Simulation summary

DD-RSH-CAM run on cubic Dy2O3, interstitial molybdenum (Mo(i)) (remark: a lower state may be missing; this method missed its lab check on levels) finished: E_ZPL (hole capture, initial charge +2) = 3.91 eV, structural relaxation energy after a defect of charge +2 captures a hole = 0.99 eV, mean phonon energy ħω for hole capture at q = +2 = 59 meV, lower bound to the Huang-Rhys S factor for hole capture at a centre in charge state +2 = 16.7, classical barrier for nonradiative hole capture in charge state +2 = 2.16 eV, emission peak energy for radiative hole capture in charge state +2 = 2.92 eV
r2SCAN run on amorphous InGaZnO_x (In/Ga/Zn molar ratio 1/3/6), Ga atom (bonded to 4 O; 2.50 Å from the defect) at an O vacancy (charge +2; the missing O was bonded to 1 Ga and 3 Zn; nearest metals Zn at 2.2 Å, Ga at 2.5 Å, Zn at 2.6 Å, Zn at 2.7 Å and Zn at 3.4 Å) (remark: such values missed their lab check; a learned potential made the glass) finished: quadrupole interaction constant C_Q of the ⁷¹Ga nucleus = 16.7 MHz, quadrupole asymmetry parameter η = 0.50
HSE06//r²SCAN+rVV10 run on NH2/NH-terminated a-Si3N4 after NH2 → F exchange at 0.9 sites/nm² (rearranged structure), lateral cell area of 1.16 nm² (remark: one patch of a glass that a learned potential made) finished: valence band maximum of the slab's upper half relative to vacuum = -5.82 eV, lowest unoccupied state in the upper half of the slab, referenced to the vacuum level = -0.81 eV
HSE06 ΔSCF on r²SCAN+rVV10 geometries run on a-InGaZnO4 functionalized with OH at 6.9 groups/nm², Ti atom (in C6H18N3Ti; bonded to 3 N, and to 2 O of the surface) of the adsorbed product of the step O-H* + Ti(NMe2)4 → O-Ti(NMe2)3* + HNMe2, 0.86 nm⁻² coverage (remark: not checked against measurements; one small patch, and a learned potential made the glass; the surface is metastable, as it has a lower form; the product may have lower forms; less sure for a transition metal in a compound) finished: core-level Ti 2p3/2 binding-energy shift (relative to Ti bonded to 4 N in gaseous Ti(NMe2)4) = 0.56 eV